Calculated properties

formula, space group, system, theory, calculated largest spacing between adjacent energy levels near the Fermi level [eV], calculated occupied-unoccupied gap [eV]
Zn3SSeTe, Pm, "neutral S vacancy (site 2 of 2), 24-atom cell", HSE06, 1.408, 1.408
Cd2SeTe, "Pm, monoclinic", "neutral vacancy on the tellurium sublattice (site 1 of 3), 24-site supercell", HSE06, 1.541, 1.541